According to ωB97X-D3(BJ), the encounter complex of InF3 and HN(CH3)2 in the gas-phase protolysis yielding In(N(CH3)2)F2 and HF (spin multiplicity 1) has a H–F separation for the bond created by the reaction of 3.35 Å and a Mayer bond index of the H-F bond that the reaction creates of 0.00. At the ωB97X-D3(BJ) level, the gas-phase proton-transfer reaction IrHF5 + H2 → IrH2F4 + HF shows a H-F bond length in the second product (bond formed by the reaction) of 0.93 Å and a Mayer bond order of the new H-F bond in the second product of 0.97. At the ωB97X-D3(BJ) level, the activated complex in the gas-phase protolytic reaction between SiF4 and PH3 that yields PH2SiF3 and HF (singlet reaction channel) shows an incipient H–F bond distance of 1.26 Å and a Mayer bond order of the forming H-F bond of 0.33.